Computed values

## monoclinic Mo3 Se7 Te1 W1 (#6), Va_Se⁰ defect (site 7 of 7), 24-atom simulation cell, with respect to the elemental phases
DFT (LDA) results
remark: doubtful: it includes the strain energy of another functional's geometry
energy of formation: 3.28 eV

## monoclinic Al4 As1 In3 Sb6 (#8), Ga_Al defect (site 3 of 4), sublattice concentration 1/12
DFT-HSE06 results
calculated largest gap near EF: 0.412 eV
calculated energy gap between occupied and unoccupied states: 0.412 eV

## orthorhombic Cd3 Te8 Zn5 (#25), I_Te defect (site 5 of 6), sublattice concentration 1/16
TM results
remark: doubtful: it includes the strain energy of another functional's geometry
ΔE_sub: 0.83 eV

## orthorhombic In1 Pd4 Sb3 (#44)
r²SCAN+rVV10 results
formation energy: -0.48 eV atom⁻¹